[DFT-r2SCAN] Sc₄FeBi (space group #15), (001) slab, 5.2 Å thick: density of states within about 0.2 eV of the Fermi level = 0.668 states/eV per atom
[DFT-PBEsol] calcium titanate (space group #148), substitutional S on the O site, 1 in every 24 substituted: calculated widest gap near the Fermi level = 2.910 eV, calculated gap between filled and empty levels = 2.910 eV; vs observed: undoped CaTiO3 (perovskite, Pnma): band gap 3.56 eV